Simulation summary

[r²SCAN] Pd7Ag3 (space group C2/m): net magnetization = 0.09 μB per atom
[r²SCAN] LaMn2B6 (space group Immm, #71): net magnetization = 0.00 μB per atom
[r²SCAN] W3Fe3N (space group Fd-3m): net magnetization = 1.15 μB per atom [observed: saturation moment per atom = 0.326 μB (eta-6 carbide type, polycrystal, 5 K, SQUID magnetometry)]
[r²SCAN] Co2Sn3 (space group C2/c): net magnetization = 0.00 μB per atom
[r2SCAN+U] ZnNi4O5 (space group Immm, #71): net magnetization = 0.00 μB per atom
[r²SCAN] MnBe2 (space group P63/mmc, #194): net magnetization = 0.00 μB per atom
[r²SCAN] Y2Fe3Al14 (space group P63/mmc, #194): net magnetization = 0.04 μB per atom
[r²SCAN] K2Tl3OsO6 (space group C2/m, #12): net magnetization = 0.08 μB per atom
[r2SCAN+rVV10] NiV2Te6 (space group C2/m): net magnetization = 0.00 μB per atom
[r2SCAN+rVV10] C16H16CuN4O8 (space group P-1): net magnetization = 0.02 μB per atom
[r2SCAN+rVV10] C13H13ClCuN2O2 (space group P-1): net magnetization = 0.00 μB per atom
[r²SCAN] YSc2 (space group C2/m, #12): net magnetization = 0.00 μB per atom
[r²SCAN] Ti6NbIn3 (space group P21/m, #11): net magnetization = 0.24 μB per atom
[r²SCAN] Tl2UV2S6 (space group C2/m): net magnetization = 0.55 μB per atom
[r²SCAN] Mn3Pt (space group I4/mmm, #139): net magnetization = 0.00 μB per atom
[r²SCAN] Fe2CoPt4Cu (space group P4mm, #99): net magnetization = 1.22 μB per atom